Computed values

HSE06 run on wurtzite GaN (P63mc), Mn on Ga's site next to a vacancy of Ga, charge -3, spin 2, about Cs symmetry, nucleus: Ga with 4 N at 1.92 to 1.96 Å, 3.24 Å from the atom with the most spin, mean of 2 alike (remark: may be spin-contaminated; the isotropic part lacks core polarization) finished: gallium-69 contact hyperfine constant = 10.7 MHz, anisotropic part (A∥ − a_iso)/2 of the ⁶⁹Ga hyperfine interaction = 0.63 MHz